DFT results

Sc(C2H5)Br2 on Al/Sc-terminated Al3Sc(111) was studied in rev-vdW-DF2, where its shortest bond from adsorbate Sc to surface Al equals 2.81 Å, its shortest bond from adsorbate Sc to surface Sc equals 3.51 Å, its shortest bond from adsorbate Br to surface Sc equals 2.72 Å, its shortest bond from adsorbate C to surface Sc equals 2.56 Å, its shortest bond from adsorbate H to surface Sc equals 2.24 Å and its longest Sc-Br bond length within the adsorbate equals 2.72 Å.
The reaction O-H* + Ru(cymene)(chd) → O-Ru(chd)(cymene·H)* (Ru(cymene)(chd) = (1,3-cyclohexadiene)(p-cymene)ruthenium) on a-HfO2 with an OH site density of 6.7 sites/nm² (1.19 nm² supercell) was studied in r2SCAN+rVV10 (remark: one patch of a glass that a learned potential made), where its length of the new H-C bond in the product equals 1.09 Å and its length of the new Ru-O bond in the product equals 2.06 Å.